Gd2Si2O7 in C2/m, under 10 GPa pressure; r2SCAN; maximum atom-resolved spin moment 6.904 Bohr magnetons